{"formula": "Ti₃Ir₂NiGa₃ (101̄0)", "sg": "P6̄2m", "case": "18.4 Å thin film", "xc": "r2SCAN", "average nearest-neighbor distance [Å]": 2.534, "z_max − z_min of the slab's atomic positions [Å]": 16.60, "minimum distance between any two atoms [Å]": 2.420}